Calculated properties

La2Pt3InSi4 (lanthanum platinum indium silicide) (P-4m2); r2SCAN+D3(BJ); density of states within about 0.4 eV of the Fermi level 0.298 states/eV per atom
CaLa2Si2 (calcium lanthanum silicide) (P4/mbm), germanium incorporated on the silicon sublattice, site fraction 1/12; DFT-r2SCAN; density of states within about 0.4 eV of the Fermi level 0.440 states/eV per atom
NiV2Se6 (C2/m); N12-SX; density of states within about 0.4 eV of the Fermi level 0.153 states/eV per atom
intermetallic BaPtSn3 (I4mm), arsenic incorporated on the tin sublattice (8-fold site), site fraction 1/15; optB88-vdW; density of states within about 0.4 eV of the Fermi level 0.360 states/eV per atom
intermetallic Ag3Cu2Al2 (R3m), rhodium incorporated on the copper sublattice (next to 6 Ag and 6 Cu), site fraction 1/8; DFT-PBEsol; density of states within about 0.4 eV of the Fermi level 0.322 states/eV per atom
intermetallic NiCu2Al (P4/mmm), zinc incorporated on the aluminum sublattice, Zn doping level: 12.5%; r2SCAN+rVV10; density of states within about 0.4 eV of the Fermi level 0.390 states/eV per atom
Hf2IrAl3 (R-3m), neutral Ir vacancy, 24-atom cell; SCAN; density of states within about 0.4 eV of the Fermi level 0.663 states/eV per atom
Ba2Ir2SnSi (barium iridium tin silicide) (P4mm); DFT-PBEsol; density of states within about 0.4 eV of the Fermi level 0.586 states/eV per atom
Ta2MoN3 (tantalum molybdenum nitride) (P-6m2), phosphorus incorporated on the nitrogen sublattice (next to 6 Ta), site fraction 1/12; DFT-PBEsol; density of states within about 0.4 eV of the Fermi level 0.329 states/eV per atom
MgLaSi2 (magnesium lanthanum silicide) (I4_1/amd); optB88-vdW; density of states within about 0.4 eV of the Fermi level 0.230 states/eV per atom
IrIn2O6 (Pnnm), neutral In vacancy, 36-atom cell; HISS (remark: doubtful: the run may have ended in a false, metastable or unconverged electronic or spin state); density of states within about 0.4 eV of the Fermi level 0.087 states/eV per atom
D022 VPd3, molybdenum incorporated on the vanadium sublattice, Mo doping level: 12.5%; DFT-r2SCAN; density of states within about 0.4 eV of the Fermi level 0.843 states/eV per atom; spin polarisation near the Fermi level 36.07 %; net spin moment of the cell 9.367 μB; largest spin moment on one atom 1.644 μB
WTiMo2Se8 (tungsten titanium molybdenum selenide) (Pmm2), neutral selenium vacancy (next to 2 Mo and 1 Ti), cell size N_atoms = 24; r2SCAN+rVV10; density of states within about 0.4 eV of the Fermi level 0.228 states/eV per atom
TaRuSi (tantalum ruthenium silicide) (Pnma); DFT-PBEsol; density of states within about 0.4 eV of the Fermi level 0.603 states/eV per atom; shear modulus (Hill average) 114.0 GPa; Young's modulus (Hill average) 298.5 GPa; Poisson's ratio (Hill average) 0.309; longitudinal speed of sound in a polycrystal 5.888 km/s; transverse speed of sound in a polycrystal 3.098 km/s
L12 Fe3Pt, tantalum incorporated on the iron sublattice, site fraction 1/24; DFT-r2SCAN (remark: doubtful: the cells may differ in a second way, such as a distortion that only some of them made, so their differences needn't come from the stated change); density of states within about 0.4 eV of the Fermi level 0.748 states/eV per atom; spin polarisation near the Fermi level -69.97 %; net spin moment of the cell 69.31 μB; largest spin moment on one atom 3.238 μB
La2Nb2O5S2 (I4/mmm), neutral Nb vacancy, 33-atom cell; DFT-PBEsol; density of states within about 0.4 eV of the Fermi level 0.087 states/eV per atom
FeAl3Si2 (Pbcn); MS-B86bl; density of states within about 0.4 eV of the Fermi level 0.263 states/eV per atom
Au3SnSb2 (gold tin antimonide) (I4/mmm); DFT-r2SCAN; density of states within about 0.4 eV of the Fermi level 0.417 states/eV per atom
HfTiAl2 (P4/mmm), neutral Ti-on-Hf antisite, 32-atom cell; DFT-r2SCAN; density of states within about 0.4 eV of the Fermi level 0.744 states/eV per atom
intermetallic IrPt4Ni5 (P4/mmm), palladium incorporated on the platinum sublattice (site 2 of 2), Pd doping level: 6.25%; DFT-r2SCAN; density of states within about 0.4 eV of the Fermi level 1.130 states/eV per atom; spin polarisation near the Fermi level -33.05 %; net spin moment of the cell 22.71 μB; largest spin moment on one atom 0.924 μB
intermetallic Mo8Ru (I4/mmm), neutral molybdenum vacancy (next to 6 Mo and 2 Ru), cell size N_atoms = 27; DFT-PBEsol; density of states within about 0.4 eV of the Fermi level 0.795 states/eV per atom
intermetallic Mg5In2Ga (C2/m), neutral gallium vacancy, cell size N_atoms = 32; DFT-PBEsol; density of states within about 0.4 eV of the Fermi level 0.399 states/eV per atom
La2AuGe (P4/mmm), neutral Au interstitial, 32-atom cell; optPBE-vdW; density of states within about 0.4 eV of the Fermi level 0.813 states/eV per atom
Ag4TeSe5 (I4/m); r2SCAN+SOC; density of states within about 0.4 eV of the Fermi level 0.466 states/eV per atom